{"formula": "Ca1 Mg1 Mo2 O12 Te2", "sg": "P-4", "xc": "HSE06+BSE", "lowest direct exciton binding energy [eV]": 0.758, "optical gap (lowest bright exciton) [eV]": 3.496, "photon energy at which the absorption coefficient reaches 10 μm⁻¹ [eV]": 3.373, "reflectance at 589 nm [%]": 15.82, "589 nm refractive index": 2.321}